Simulation summary

Crystal; Functional; Remark; Net magnetic moment [μB per atom]
kotoite-type Co3B2O6; r²SCAN+U; the magnetic order is undecided; 0.27